Simulation summary

compound, space group, system, functional, remark, result
orthorhombic Y3BiO4Se2, #38, under biaxial strain of -1% in the (010) plane, LDA, -, orientationally averaged effective hole mass (harmonic average) 0.561 mₑ; strain energy Es 2.057 meV atom⁻¹; average in-plane stress (σxx + σyy)/2 (tensile > 0) -1.981 GPa
orthorhombic TlCuO, #63, -, GGA-PBEsol, doubtful: the gap is so narrow that the bands may be inverted, orientationally averaged effective hole mass (harmonic average) 0.552 mₑ